DFT results

## free-standing (100) slab of polar orthorhombic (Pca21) Hf0.5Zr0.5O2 with 6 cation layers, c as polar axis, alternating Hf and Zr planes, 1×2 cell, no passivation, 1 Mg for Hf with 1 O vacancy per cell of 51 Å², dopants in the top cation layer at the face lower in vacuum level before doping
one-shot HSE06 on r2SCAN+rVV10 orbitals and geometries results
remark: the same calculation in r2SCAN+rVV10 missed its lab check; the doped film is only metastable with the dopants in the middle; includes a rearrangement of a face with the dopants in the middle
Mg dopant segregation energy from the center of the film (negative favors segregation): -1.260 eV per Mg